With DFT-r2SCAN, we obtain for CdK3H5 (I4/mcm, tetragonal) an average Bader volume of K of 22.6 Å³, an average Bader volume of Cd of 25.0 Å³ and an average Bader volume of H of 15.1 Å³.